{"formula": "Ba3MgCdAs2Se2", "sg": "R3m", "xc": "DD-RSH-CAM with spin-orbit coupling", "calculated excess of the smallest direct bandgap over the fundamental bandgap at the DD-RSH-CAM level [eV]": 0.06}
{"formula": "DyVO4", "sg": "I41/a", "xc": "r2SCAN", "crystallographic density Dx [g/cc]": 6.54, "decomposition energy ΔEd (compound minus competing phases) [meV atom⁻¹]": 22}
{"formula": "LaAgOSe", "sg": "P4/nmm", "case": "(102) face", "xc": "r2SCAN", "VBM depth below vacuum [eV]": 4.2}
{"formula": "CsSc4FeIrTe2", "sg": "P4/mmm", "xc": "PBEsol", "incompressibility [GPa]": 43}